{"formula": "Mn2IrCo2PdGa2", "sg": "P4mm", "xc": "BEEF-vdW", "remark": "doubtful: it includes the strain energy of another functional's geometry", "energy difference ΔE with respect to the P-4m2 ordered configuration [meV per atom]": 55.94}